Calculated properties

formula	system	functional	remark	result
P_Ni at the NiAl(110)/α-quartz SiO2(0001) coincidence interface with O-terminated SiO2	most energetically favourable site, 1 impurity atom per 1.74 nm², cell matching 15:8, misorientation 30°, strain on SiO2 2.9%/0.8%	r2SCAN	an idealized interface, with no sites tried inside the SiO2; the partner has distorted	shortest P-Ni distance from the solute 2.29 Å; shortest P-Al distance from the solute 2.69 Å; Q_Bader(P solute) -0.78 e; P solute Voronoi volume 15.0 Å3
P substituting for Al at the coincidence interface of NiAl(110) with Si-terminated 3C-SiC(111)	most stable site, one solute atom per 1.16 nm², matched at 10:14 surface cells, rotated by 10.9°, SiC strained by 1.4% and -0.6%	r2SCAN	an idealized interface, with no sites tried inside the SiC	shortest P-Ni distance from the solute 2.30 Å; shortest P-Si distance from the solute 2.35 Å; shortest P-Al distance from the solute 2.87 Å; Q_Bader(P solute) -0.91 e; magnetic moment of the P solute (Hirshfeld) 0.00 Bohr magnetons; P solute Voronoi volume 12.6 Å3
P on a Si site at the Σ5 (210)[001] symmetric tilt grain boundary of CaF2-type NiSi2	most stable site, solute coverage of 1 atom per 1.30 nm²	r2SCAN	-	shortest P-Ni distance from the solute 2.26 Å; shortest P-Si distance from the solute 2.32 Å; Q_Bader(P solute) -1.25 e; P solute Voronoi volume 16.2 Å3
P substituting for Ni at the coincidence interface of NiAl(110) with bcc Ta(110)	preferred site, one solute per 0.70 nm², interface cell of 2:3 surface cells, relative rotation 0°, strain applied to Ta 0.1% and 0.1%	r2SCAN	an idealized interface, with no sites tried inside the Ta	shortest P-Ni distance from the solute 2.16 Å; shortest P-Al distance from the solute 2.37 Å; shortest P-Ta distance from the solute 2.39 Å; Q_Bader(P solute) -1.99 e; P solute Voronoi volume 13.8 Å3